Simulation summary

Q: What does r2SCAN on r2SCAN+rVV10 geometries give for a surface Ru atom (bonded to 9 Ru, and to Ta of the adsorbate; level with the adsorbate-free surface's top heavy atom) beside intact adsorbed Ta(NtBu)(NEt2)3 on bare Ru(0001) (coverage 0.63 per nm²)?
A: The net Bader charge of the ruthenium atom in the ground state is -0.32 e and the net Bader charge of the core-ionized ruthenium atom, core-hole charge included is -0.59 e.